Calculated properties

ilmenite-type zinc metastannate, Co substituting for Sn, 1 in 8; BEEF-vdW; calculated gap between the highest occupied and lowest unoccupied levels 0.389 eV